{"formula": "B1 ZnO", "case": "(110) slab, d_slab = 6.0 Å", "observed": "bulk ZnO (P63mc): band gap = 3.2 eV (300 K)", "xc": "HSE06", "computed band gap [eV]": 1.5}
{"formula": "W2S3Te", "sg": "Pmn21", "xc": "PBE+D3(BJ)", "computed band gap [eV]": 0.7}
{"formula": "ZrTa2C3", "sg": "I4/mmm", "case": "(001) surface, 6.8 Å film", "xc": "PBEsol", "computed band gap [eV]": 0.0}
{"formula": "CoNi₂Al₃", "sg": "Cmmm", "xc": "PBE", "computed band gap [eV]": 0.0}
{"formula": "ordered Cd₀.₂₅Mg₀.₂₅Zn₀.₅O", "sg": "Amm2", "xc": "GW (G0W0@PBE)", "computed band gap [eV]": 1.7}
{"formula": "ordered Hf₀.₅Zr₀.₅PCl", "case": "two-dimensional (2D) nanosheet", "xc": "HSE06@PBE", "remark": "doubtful: the step to a band edge, which was taken from another method's bands, may not hold here", "computed band gap [eV]": 2.0}
{"formula": "Sb₂S₃", "sg": "P3̄m1", "observed": "Sb2S3 (Pnma): band gap = 1.62 eV", "xc": "HSE06@PBE", "computed band gap [eV]": 0.7}
{"formula": "β-Ga2Se3", "sg": "Cc", "observed": "band gap = 2.04 eV (β, 77 K, indirect, electroabsorption)", "xc": "GLLB-SC", "computed band gap [eV]": 2.1}
{"formula": "AgAlSSe", "sg": "Cc", "case": "(010) slab, d_slab = 4.2 Å", "xc": "HSE03", "computed band gap [eV]": 3.5}
{"formula": "HfZrNbN₃", "sg": "P3m1", "xc": "PBE", "computed band gap [eV]": 0.0}
{"formula": "TiNiCuZn", "sg": "P4mm", "xc": "PBE", "computed band gap [eV]": 0.0}
{"formula": "ordered In₀.₂₅Ga₀.₂₅Al₀.₅N", "sg": "Pm", "xc": "GW (G0W0@PBE)", "computed band gap [eV]": 2.8}
{"formula": "CoRhAl", "sg": "P3m1", "case": "(112̄0) slab, d_slab = 6.7 Å", "xc": "revPBE", "computed band gap [eV]": 0.0}
{"formula": "ZB InAs", "case": "(110) slab, d_slab = 6.6 Å", "observed": "bulk InAs (sphalerite, F-43m): band gap = 0.36 eV (at Γ)", "xc": "PBE", "computed band gap [eV]": 0.5}
{"formula": "GaAlNP", "sg": "P3m1", "case": "(11-20) surface, 5.3 Å film", "xc": "PBE+D4", "computed band gap [eV]": 1.1}
{"formula": "α-CsHF₂", "xc": "PBEsol", "computed band gap [eV]": 6.6}